Calculated properties

formula & case & theory & remark & result \\
\hline
gas-phase abstraction Cu(N,N'-diisopropylacetamidinate) + Cl → Cu(CH3CH(CH3)NC(CH2)NCH(CH3)CH3) + HCl & iPr-amd: N,N'-diisopropylacetamidinate & transition-state theory with Eckart tunneling on ωB97M-V//ωB97X-D3(BJ) & not checked against measurements; a lower saddle may exist; the pair may be trapped as a complex & common logarithm of the high-pressure limiting rate coefficient in cm³ molecule⁻¹ s⁻¹ at 100 °C -10.3; common logarithm of the high-pressure limiting rate coefficient in cm³ molecule⁻¹ s⁻¹ at 200 °C -10.6; common logarithm of the high-pressure limiting rate coefficient in cm³ molecule⁻¹ s⁻¹ at 300 °C -10.7; common logarithm of the high-pressure limiting rate coefficient in cm³ molecule⁻¹ s⁻¹ at 400 °C -10.8 \\
gas-phase reaction MoCp2 + Si(OH)(NH2)3 → MoH(OSi(NH2)3)Cp2 & second reactant: a molecular model of a silanol on nitride; surface modeled: silicon nitride & transition-state theory with Eckart tunneling on PW6B95-D3(BJ)//ωB97X-D3(BJ) & not checked against measurements; needs a change of spin, so may be far slower; another path, which needs no crossing of spins, may set the rate & log10 of the high-pressure rate constant k_∞ (cm³ molecule⁻¹ s⁻¹) on the singlet potential energy surface at T = 100 °C -20.2; log10 of the high-pressure rate constant k_∞ (cm³ molecule⁻¹ s⁻¹) on the singlet potential energy surface at T = 200 °C -19.5; log10 of the high-pressure rate constant k_∞ (cm³ molecule⁻¹ s⁻¹) on the singlet potential energy surface at T = 300 °C -18.9; log10 of the high-pressure rate constant k_∞ (cm³ molecule⁻¹ s⁻¹) on the singlet potential energy surface at T = 400 °C -18.5 \\
exchange reaction Al(CH3)2Cl(g) + SiCl(CH3)3(g) → Al(CH3)Cl2(g) + Si(CH3)4(g) & - & transition-state theory with Eckart tunneling on r²SCAN-D4//ωB97X-D3(BJ) & not checked against measurements & common logarithm of the high-pressure limiting rate coefficient in cm³ molecule⁻¹ s⁻¹ at 100 °C -27.4; common logarithm of the high-pressure limiting rate coefficient in cm³ molecule⁻¹ s⁻¹ at 200 °C -24.9; common logarithm of the high-pressure limiting rate coefficient in cm³ molecule⁻¹ s⁻¹ at 300 °C -23.2; common logarithm of the high-pressure limiting rate coefficient in cm³ molecule⁻¹ s⁻¹ at 400 °C -22.1 \\
gas-phase oxidative addition WCp2 + HBr → WHCp2Br & - & transition-state theory with Eckart tunneling on ωB97M-V//ωB97X-D3(BJ) & this method missed its lab check on rates; needs a change of spin, so may be far slower; may be far slower at low pressure; a path in another spin may be far faster; strong spin-orbit coupling is left out & log10 of the high-pressure rate constant k_∞ (cm³ molecule⁻¹ s⁻¹) on the singlet potential energy surface at T = 100 °C -17.8; log10 of the high-pressure rate constant k_∞ (cm³ molecule⁻¹ s⁻¹) on the singlet potential energy surface at T = 200 °C -16.9; log10 of the high-pressure rate constant k_∞ (cm³ molecule⁻¹ s⁻¹) on the singlet potential energy surface at T = 300 °C -16.3; log10 of the high-pressure rate constant k_∞ (cm³ molecule⁻¹ s⁻¹) on the singlet potential energy surface at T = 400 °C -15.8 \\
the gas-phase reaction HfCp2Cl2 + Si(NH2)4 → Hf(NH2)CpCl2 + Si(NH2)3(cyclo[CHCHCHCHCH]) & second reactant: a molecular model of an amino group; surface modeled: silicon nitride & transition-state theory with Eckart tunneling on PW6B95-D3(BJ)//ωB97X-D3(BJ) & not checked against measurements; another of the model's groups binds in the highest saddle, which may lie too low & common logarithm of the high-pressure limiting rate coefficient in cm³ molecule⁻¹ s⁻¹ at 100 °C -32.2; common logarithm of the high-pressure limiting rate coefficient in cm³ molecule⁻¹ s⁻¹ at 200 °C -29.0; common logarithm of the high-pressure limiting rate coefficient in cm³ molecule⁻¹ s⁻¹ at 300 °C -26.9; common logarithm of the high-pressure limiting rate coefficient in cm³ molecule⁻¹ s⁻¹ at 400 °C -25.4 \\
oxygen-transfer redox reaction NiCl2(g) + N2O(g) → NiOCl2(g) + N2(g) & - & transition-state theory with Eckart tunneling on r²SCAN-D4//ωB97X-D3(BJ) & the same calculation in ωB97M-V missed its lab check on rates; needs a change of spin, so may be far slower; a path in another spin may be far faster; a far lower saddle may exist & log10 of the rate constant in cm³ molecule⁻¹ s⁻¹ (100 °C, quintet path, high-pressure limit) -43.5; log10 of the rate constant in cm³ molecule⁻¹ s⁻¹ (200 °C, quintet path, high-pressure limit) -36.5; log10 of the rate constant in cm³ molecule⁻¹ s⁻¹ (300 °C, quintet path, high-pressure limit) -32.0; log10 of the rate constant in cm³ molecule⁻¹ s⁻¹ (400 °C, quintet path, high-pressure limit) -28.8 \\
exchange reaction HfF4(g) + BBr3(g) → HfBrF3(g) + BBr2F(g) & - & transition-state theory with Eckart tunneling on PBE0-D3(BJ)//ωB97X-D3(BJ) & not checked against measurements; part of the path wasn't followed, so the barrier may be higher; overstated, as the saddle lies below the reactants & common logarithm of the high-pressure limiting rate coefficient in cm³ molecule⁻¹ s⁻¹ at 100 °C -13.8; common logarithm of the high-pressure limiting rate coefficient in cm³ molecule⁻¹ s⁻¹ at 200 °C -13.9; common logarithm of the high-pressure limiting rate coefficient in cm³ molecule⁻¹ s⁻¹ at 300 °C -13.9; common logarithm of the high-pressure limiting rate coefficient in cm³ molecule⁻¹ s⁻¹ at 400 °C -13.9 \\
gas-phase abstraction MoH2(EtCp)2 + CH3 → MoH2(cyclo[C(CH2CH2)CHCHCHCH])(EtCp) + CH4 & - & transition-state theory with Eckart tunneling on r²SCAN-D4//ωB97X-D3(BJ) & not checked against measurements & common logarithm of the high-pressure limiting rate coefficient in cm³ molecule⁻¹ s⁻¹ at 100 °C -18.7; common logarithm of the high-pressure limiting rate coefficient in cm³ molecule⁻¹ s⁻¹ at 200 °C -17.8; common logarithm of the high-pressure limiting rate coefficient in cm³ molecule⁻¹ s⁻¹ at 300 °C -17.0; common logarithm of the high-pressure limiting rate coefficient in cm³ molecule⁻¹ s⁻¹ at 400 °C -16.5 \\